| Crystal | Space group | Case | expt. | Theory | Result |
|---|---|---|---|---|---|
| Ir₃Si₂ | P3̄m1, #164 | +1% biaxial strain parallel to (0001) | unstrained Ir3Si2 (hexagonal, P63/mmc): density 15.22 g/cm³ | DFT (r2SCAN) | length of lattice vector a 4.025 Å; c-axis length 5.086 Å; crystal density 14.73 g/cm³; average nearest-neighbor distance 2.434 Å; d_min(Si–first shell) 2.407 Å; maximum distance from Si to its first-shell neighbors 2.677 Å |
| L12 Fe₃Pt | Pm3̄m, #221 | +4.5% axial strain in the [110] direction | unstrained Fe3Pt (ordered fcc, Pm-3m): ordered moment 2.7 μB (for Fe) | v2-sregTM | mean Fermi speed 3.727 10⁵ m/s; spin polarisation of the electronic states near the Fermi level -65.55 %; maximum spin magnetic moment on a single atom 2.893 μ_B |
| Xe | Im-3m | - | Xe (solid, Fm-3m): refractive index 1.49 (40 K) | HSE06+D3 | strong optical absorption onset E_onset at 10 μm⁻¹ 7.989 eV; reflectance at 589 nm 3.281 %; refractive index n (λ = 589 nm) 1.442; extinction coefficient κ (λ = 589 nm) 0.000; refractive index n (λ = 193 nm) 1.610; extinction coefficient κ (λ = 193 nm) 0.000 |
| PtPdGeSi | P4mm, #99 | - | - | DFT (r2SCAN) | ΔE_f -0.42 eV per atom |